First-principles data

With LDA, we obtain for Al2InSb3 in P3m1, trigonal (at 4.5 GPa) (remark: without LO-TO splitting) a highest Γ-point phonon frequency of 352 cm^-1.